DFT results

CsLiO in R-3m was studied in HSE06+D3, where its cell volume per atom equals 18 Å^3/atom. Within VASP (PBEsol, Makov-Payne), the germanium defect in Al₃₆Ga₁₂N₄₈ is found to have a depth of the (+/−) level of -0.111 eV and a U (correlation energy) of 0.322 eV. Ac2AgAu in Fm-3m was studied in PBE, where its formation energy equals -0.5 eV per atom. Within r²SCAN+rVV10, MgH2F4 in Pnnm is found to have a ρ of 2.37 g/cm³, a decomposition energy (negative if stable) of 21 meV per atom and a cohesive energy E_c of 4.03 eV per atom. 3-fold V_O beside the dopant in Si-doped HfO₂ (4 nm) on SiO₂ (3 nm) was studied in VASP (HSE06 single points, Freysoldt), where its binding energy equals 0.929 eV, its memory window width equals 4.76 V, its base-10 logarithm of the retention time t_ret in s equals 5.40 and its log10 of the erase time in seconds equals -1.03. Within r2SCAN, NaSbF₆ in Fm-3m is found to have a magnetization M of 0.0 μB per atom. The (111) surface of Heusler YPd2Pb in Fm-3m was studied in r²SCAN+rVV10, where its WF equals 4.4 eV. The (10-10) surface plane of Pt₂Si₃ in P6₃/mmc was studied in r2SCAN, where its WF equals 4.9 eV. scheelite-type CaCrO₄ (ion: Cu, by: interstitial, directions: 1) was studied in r²SCAN (on a learned potential's structures, which DFT didn't relax again where its forces were small, with any size correction from that potential's own relaxations), where its activation energy for interstitial copper hopping equals 1.07 eV. PdPtSn₂ in P-3m1 was studied in r2SCAN, where its formation energy equals -0.6 eV per atom. CsLa₂H₂S₂ in R-3m was studied in r2SCAN, where its cell volume per atom equals 25 Å^3/atom. Li2PdF6 in P-31m was studied in r2SCAN, where its formation energy equals -2.3 eV per atom. Within PBE, the (001) surface plane of Rb₂Pt₂Sn in Immm is found to have a surface energy per unit area of 0.1 J/m2. Within PBE, Ca₂Ir in P4₂/mnm is found to have a formation energy of -0.1 eV per atom. The (112) surface plane of Mo₂N₃ in C2/m was studied in r2SCAN, where its surface energy per unit area equals 2.4 J/m2. The (100) surface plane of CoSn₂Ge in Cmce was studied in RPBE, where its RPBE-calculated carbon adsorption energy ΔE_C* equals 3.96 eV, its CH₃ adsorption energy (RPBE) equals 1.04 eV and its RPBE adsorption energy of C relative to that of CH₃ equals 2.92 eV.